{"compound": "H_i in a-In-Zn-O (In:Zn = 1:2)", "system": "156-atom cell, configuration 3, Fermi energy at the conduction band edge, ½H2 reference", "method": "DFT (r2SCAN)", "remark": "a learned potential made the glass; not checked against measurements; the trap may ionise in a larger cell; includes a lasting rearrangement of the glass", "ΔE_f of OH adjacent to two trapped electrons at its lowest-energy site (q = -1) [eV]": 0.26}
{"compound": "dissociation of adsorbed AlH(CH3)2 into adsorbed Al(CH3)2 and H on CO-precovered Al/Ni-terminated NiAl(110) (8.5 CO/nm²)", "system": "lateral cell area: 0.94 nm²", "method": "rev-vdW-DF2", "remark": "this method missed its lab check on clean surfaces' barriers; any barrier to entering the layer is left out", "saddle-point energy with respect to the gaseous reactant [eV]": -0.65}
{"compound": "O* on Mo(110) with 2.7 pre-adsorbed N(CH3)2* per nm²", "system": "lateral cell area: 1.12 nm²", "method": "rev-vdW-DF2", "remark": "this method missed its lab check on clean surfaces", "formation energy ΔE_f with respect to gaseous H2O and H2 [eV]": -1.87, "change in adsorption energy relative to the clean surface (positive = weaker binding) [eV]": -0.04}
{"compound": "NbSi2", "space_group": "#180", "system": "titanium-for-niobium substitution", "method": "RPBE + defect scattering theory", "remark": "not checked against measurements", "orientationally averaged specific residual resistivity (dilute limit) [μΩ cm per at.%]": 10.4}